GeSb2Te4 in R3m, rhombohedral, neutral Te self-interstitial, cell size N_atoms = 28 by rev-vdW-DF2 → maximum displacement of a host atom from its unrelaxed position 1.096 Å